Ba2TaIrO6 [P4/mmm]
functional: optB88-vdW
DOS near EF (about ±0.2 eV): 0.272 states/eV per atom

GeSb2S2Te2, ultrathin sheet, +0.8% biaxial strain in its plane
functional: LDA
remark: doubtful
ionization energy: 6.46 eV

GaAl2P3 [Cm, No. 8], +1.5% uniaxial strain along [001]
functional: PBE
atomic volume: 21.1 Å3/atom

molybdenum disulphide (MoS2), ultrathin sheet, +0.8% uniaxial strain in its plane, at right angles to a shortest lattice vector
functional: HSE06
theoretical Eg: 2.11 eV

Na3SbSeS3 [R3m, No. 160], -2.25% biaxial strain in the (0001) plane
functional: r2SCAN
atomic volume: 23.4 Å3/atom

K3Sb [P63/mmc]
functional: GLLB-SC
theoretical Eg: 2.39 eV
experiment: band gap = 1.1 eV (hexagonal, Na3As type, n-type)

LiPbN [P42/mmc, No. 131]
functional: PBEsol
DOS near EF (about ±0.2 eV): 0.242 states/eV per atom
VRH shear modulus G: 10.94 GPa
Young's modulus E in the Hill approximation: 31.08 GPa
C11: 106.6 GPa
C12: 31.26 GPa
C13: 50.60 GPa

InGaAlN3 [P3m1]
functional: PBE
C13: 78.46 GPa
C33: 456.4 GPa
C44: 107.1 GPa
Voigt-Reuss-Hill Poisson ratio ν_VRH: 0.253
longitudinal wave velocity of the polycrystalline aggregate: 7.299 km/s
transverse acoustic velocity vT in polycrystalline form: 4.197 km/s

ordered chalcopyrite zinc tin phosphide, +1.6% biaxial strain in the (100) plane
functional: PBEsol
hole effective mass (harmonic mean over directions): 0.122 m₀
strain energy: 3.606 meV per atom
direction-averaged in-plane stress σip (positive for tension): 1.644 GPa

NbPBr [P-6m2]
functional: r2SCAN
remark: doubtful
DOS near EF (about ±0.2 eV): 0.389 states/eV per atom

Mg2Pd [P6222, No. 180], on the lattice of Mg2Ni
functional: PBEsol
DOS near EF (about ±0.4 eV): 0.355 states/eV per atom

cinnabar cadmium telluride, on the lattice of HgTe
functional: SevenNet-0 (machine-learned potential)
remark: doubtful
VRH shear modulus G: 11.34 GPa
Young's modulus E in the Hill approximation: 30.75 GPa
C11: 49.07 GPa
C12: 23.81 GPa
C13: 29.39 GPa
C33: 61.81 GPa
experiment: unstrained CdTe (F-43m): shear modulus = 14.2 GPa; unstrained CdTe (zincblende, F-43m): Young's modulus = 37 GPa

ordered In0.4Ga0.6As [R3m, No. 160], on the lattice of In2Ga3P5
functional: r2SCAN+rVV10
theoretical minimum direct energy gap: 0.733 eV
experiment: In0.4Ga0.6As (alloy, F-43m): band gap = 0.9 eV (polycrystal, direct, n-type, extrapolated to 0 K, optical absorption)

ordered Sn0.5Si0.5O2 [I41md, No. 109]
functional: PBEsol
atomic volume: 10.0 Å3/atom

GeCSi6 [R3, No. 146], -2% biaxial strain in the (0001) plane
functional: PBEsol
DOS near EF (about ±0.2 eV): 0.151 states/eV per atom

IrPtAl2 [P4/mmm, No. 123]
functional: PBEsol
remark: doubtful: the cell is unstable against strain in DFT
C11: 207.3 GPa
C12: 280.4 GPa
C13: 168.6 GPa
C33: 370.4 GPa
C44: 107.6 GPa